DFT (LDA) run on Mo2GaC MAX phase, (0001) biaxial strain, ε = -1% finished: V/N = 12.7 Å³ per atom
PET-OMat-S (machine-learned potential) run on In2GaP2As [Cm, No. 8] finished: V/N = 25.4 Å³ per atom
PET-OMat-S (machine-learned potential) run on Ca4Ir2Pt2C3N [Fmmm, No. 69] finished: V/N = 17.6 Å³ per atom
optB86b-vdW run on WFe2 [Fd-3m] finished: V/N = 12.0 Å³ per atom
HISS run on ordered Mg0.5Hg0.25Zn0.25S [P3m1, No. 156] finished: V/N = 22.5 Å³ per atom
HISS run on ZrCoZn [Cmcm, No. 63], ε_[001] = +0.8%, uniaxial finished: V/N = 15.1 Å³ per atom
DFT (r2SCAN) run on Ir2CdAl [P4/mmm] finished: V/N = 15.0 Å³ per atom
DFT-PBEsol run on 211 MAX phase Nb2AlC finished: V/N = 14.3 Å³ per atom
DFT (r2SCAN) run on Ga2NSb [Pmc2_1, No. 26] finished: V/N = 18.7 Å³ per atom
DFT-PBEsol run on HfAgPtZn [I-4m2, No. 119] finished: V/N = 16.4 Å³ per atom
DFT (LDA) run on ordered Hf0.5Zr0.5Cu [P4mm, No. 99] finished: V/N = 15.8 Å³ per atom
DFT-PBEsol run on V3InC2 [P6_3/mmc, No. 194] finished: V/N = 11.5 Å³ per atom